DFT results

We ran HSEsol on RhPt5 [Cmmm] and found that its bulk modulus is 304 GPa.
When spinel ZnGa2O4 (+1.6% [001] uniaxial strain) is calculated with LDA, the computed smallest direct gap is 2.735 eV.
We ran HSE06 on trigonal ScTaNb [No. 156] and found that its density of states within about 0.2 eV of the Fermi level is 0.897 states/eV per atom and its mean Fermi velocity is 3.764 10⁵ m/s.
When orthorhombic Nb6Cr5Ni [No. 71] (-3.6% [001] uniaxial strain) is calculated with MACE-MPA-0 (machine-learned potential), the volume is 15 Å³/atom.